[HSE06] Au₄GaSc₂Zn [R3̄m, no. 166], (112̄0) slab, 4.6 Å thick (remark: doubtful: it includes the strain energy of another functional's geometry): surface energy per unit area = 1.0 J m-2
[BEEF-vdW] CoSi₂WZr [I4̄m2, no. 119], (100) slab, 3.7 Å thick (remark: doubtful: it includes the strain energy of another functional's geometry): surface energy per unit area = 2.1 J m-2
[PET-OMAD-S (machine-learned potential)] GePd₅RuSi₂ [Amm2, no. 38], (110) slab, 5.2 Å thick: surface energy per unit area = 1.8 J m-2
[BEEF-vdW] Ga₃Ti₂ [P4/m, no. 83], (110) slab, 8.8 Å thick (remark: doubtful: it includes the strain energy of another functional's geometry): surface energy per unit area = 1.9 J m-2
[r2SCAN+rVV10] BiNiZr [F4̄3m, no. 216], (110) slab, 11.0 Å thick: surface energy per unit area = 1.1 J m-2
[MACE-MPA-0 (machine-learned potential)] PbYb [P4/mmm, no. 123], (110) slab, 10.0 Å thick: surface energy per unit area = 0.6 J m-2
[r2SCAN+rVV10] PbSn5Se6 [C2/m], (010) surface, 6.3 Å film: surface energy per unit area = 0.7 J m-2
[PBEsol] BiInSn [P3m1, no. 156], (112̄0) slab, 5.1 Å thick: surface energy per unit area = 0.4 J m-2
[r2SCAN+SOC] HfNbSn [I4/mmm, no. 139], (001) slab, 15.2 Å thick (remark: doubtful: it includes the strain energy of another functional's geometry): surface energy per unit area = 1.2 J m-2
[HSE06] AlFeMnMoV [R3m, no. 160], (112̄0) slab, 6.1 Å thick (remark: doubtful: it includes the strain energy of another functional's geometry): surface energy per unit area = 3.0 J m-2
[r2SCAN+rVV10] MoCoNi2 [Cmcm], (001) surface, 6.2 Å film: surface energy per unit area = 2.8 J m-2
[SOGGA] Ba₂LaRh [P4/nmm, no. 129], (101) slab, 4.0 Å thick (remark: doubtful: it includes the strain energy of another functional's geometry): surface energy per unit area = 0.6 J m-2
[r2SCAN+D3(BJ)-ATM] RhTi₂ [I4/mmm, no. 139], (001) slab, 19.4 Å thick: surface energy per unit area = 3.1 J m-2
[PBEsol] Cu₂La₂Mg [P4/mbm, no. 127], (101) slab, 5.2 Å thick: surface energy per unit area = 1.1 J m-2
[r²SCAN] FePt4Zn [P4/mmm], (101) surface, 10.6 Å film (remark: doubtful: it includes the strain energy of another functional's geometry): surface energy per unit area = 1.9 J m-2
[PBEsol] MnTiV₂ [Immm, no. 71], (100) slab, 4.4 Å thick (remark: doubtful): surface energy per unit area = 2.8 J m-2
[HSE06] PdNi2Zn3 [P4/mmm], (110) surface, 5.9 Å film (remark: doubtful: it includes the strain energy of another functional's geometry): surface energy per unit area = 1.5 J m-2
[r2SCAN+D4] CdInPSe [R3m, no. 160], (112̄0) slab, 8.4 Å thick: surface energy per unit area = 0.6 J m-2
[BEEF-vdW] PuTe₂ [P4/nmm, no. 129], (101) slab, 7.8 Å thick (remark: doubtful: it includes the strain energy of another functional's geometry): surface energy per unit area = 0.5 J m-2
[PBEsol] AuFrSe [Cmcm, no. 63], (100) slab, 7.3 Å thick: surface energy per unit area = 0.1 J m-2
[HSEsol] Ni₂Si₆Ti [P3̄m1, no. 164], (101̄0) slab, 6.4 Å thick (remark: doubtful: it includes the strain energy of another functional's geometry): surface energy per unit area = 1.8 J m-2
[LDA] CaPd₂Sn [Pmmn, no. 59], (100) slab, 11.4 Å thick (remark: doubtful: it includes the strain energy of another functional's geometry): surface energy per unit area = 1.1 J m-2
[r2SCAN+SOC] CdMgTe₃Zn [Cm, no. 8], (010) slab, 4.5 Å thick (remark: doubtful: it includes the strain energy of another functional's geometry): surface energy per unit area = 0.3 J m-2
[LDA] Cs₃FH₂ [Immm, no. 71], (001) slab, 13.0 Å thick (remark: doubtful: it includes the strain energy of another functional's geometry): surface energy per unit area = 0.3 J m-2
[PBEsol] Ti8Al [I4/mmm], (001) surface, 3.9 Å film: surface energy per unit area = 1.8 J m-2
[HSE06] GaPt₃Sc₄ [R3̄m, no. 166], (112̄0) slab, 6.9 Å thick (remark: doubtful: it includes the strain energy of another functional's geometry): surface energy per unit area = 1.2 J m-2
[r²SCAN] Ti3VC3 [Cmcm], (001) surface, 6.5 Å film: surface energy per unit area = 1.8 J m-2
[r2SCAN+D3(BJ)-ATM] Cs₂Sb [Pnma, no. 62], (010) slab, 9.5 Å thick: surface energy per unit area = 0.3 J m-2
[optB88-vdW] L12 Ir₃Ti, (111) slab, 11.1 Å thick: surface energy per unit area = 2.8 J m-2
[PET-OMat-S (machine-learned potential)] In₅NiPd₆ [Immm, no. 71], (001) slab, 12.9 Å thick: surface energy per unit area = 0.7 J m-2
[r2SCAN+SOC] CMo₂ [P3̄1m, no. 162], (101̄0) slab, 13.5 Å thick (remark: doubtful: it includes the strain energy of another functional's geometry): surface energy per unit area = 3.2 J m-2
[r2SCAN+SOC] Ba₃CaMg [Cmcm, no. 63], (001) slab, 6.2 Å thick: surface energy per unit area = 0.3 J m-2